{"formula": "Zr2CO", "sg": "R-3m", "xc": "r²SCAN", "spectral width of the indefinite-permittivity range [eV]": 0.60, "interband ε2 averaged over 800–2500 nm": 18}